Crystal, Space group, System, Theory, Remark, Result
Co2AsTe2, P63/mmc, -, r2SCAN+rVV10, -, net spin moment 0.00 Bohr magnetons per atom
LiCuAl2S4, I-4, -, r²SCAN, -, ε∞ (r2SCAN) 4.97
Ta6W5Rh, Immm, -, r2SCAN+rVV10, -, ΔEf -0.20 eV atom⁻¹
Cs3PrO3, C2/m, -, r2SCAN0, 4f levels left out, computed VBM–CBM gap 4.14 eV
BaFe3As3, P2_1/m, H_i, r²SCAN, -, binding energy Eb of one inserted H atom -0.37 eV; relaxation volume Ω_rel of an interstitial hydrogen atom 1.1 Å³; change in total cell magnetisation on addition of one hydrogen atom -0.14 Bohr magnetons; decrease in total magnetic moment on adding one H atom 0.14 Bohr magnetons
(11-22) Sc5Pt3 surface, P6_3/mcm, -, r²SCAN, -, surface energy γ 1.26 J/m²
Np2Ni3Si5, Ibam, -, r²SCAN, -, D_calc 8.63 g/cm³; energy above the lowest-energy combination of other phases -22 meV per atom; energy of cohesion 5.33 eV atom⁻¹; total DOS at the Fermi energy 0.28 per eV per atom
DyFeCo3Ga, P2/m, (001) surface, r²SCAN, -, O adsorption energy (r2SCAN) -2.16 eV; N adsorption energy (r2SCAN) -0.94 eV; r²SCAN adsorption energy difference ΔE_N* − ΔE_O* 1.219 eV
YNbSi, P4/nmm, -, r2SCAN+rVV10, -, cell volume per atom 20.7 A^3/atom
(001) BaSm2Mo4O16 surface, C2/c, -, r²SCAN, 4f levels left out, electron affinity χ from a semilocal functional 2.50 eV; semilocal IP 6.43 eV
Cr3Si-type triniobium aluminide, -, -, r²SCAN, -, G 32 GPa; Young's modulus E 90 GPa
Mg5Pt3, C2/m, "neutral V_Pt, in the platinum-rich limit", r²SCAN, -, E_f 1.88 eV